crystal & symmetry & case & observed & theory & remark & theoretical bandgap energy [eV] \\
\hline
NiCu & Cmmm & - & - & GGA-PBEsol & - & 0.0 \\
ordered W$_{0.25}$Mo$_{0.75}$S$_2$ & Imm2 & biaxially strained by +1.6% in the (010) plane, cell otherwise fixed & - & GFN1-xTB (tight binding) & doubtful: it relaxed to a cell whose proportions differ from the given one's by over 8% & 0.8 \\
NiAgCu4Al2 & R3m & +1.6% uniaxial strain along [11-20] & - & RPBE & - & 0.0 \\
W$_2$MoSi$_6$ & C222 & biaxially strained by +2.4% in the (100) plane, cell otherwise fixed & - & PW91 & - & 0.0 \\
alpha-PbF$_2$ & Pnma & - & PbF2 (phase not stated): band gap = 5.8 eV (300 K) & HSE06@PBE & - & 5.5 \\
MoSeTe & P63mc & - & - & GW (G0W0 from PBE) & - & 0.8 \\
In$_2$B$_2$N$_3$As & Pmm2 & - & - & GGA-PBEsol & - & 0.0 \\
ordered Ga$_{0.5}$Al$_{0.5}$N & I4$_1$/amd & - & - & PBE0@PBE & - & 4.1 \\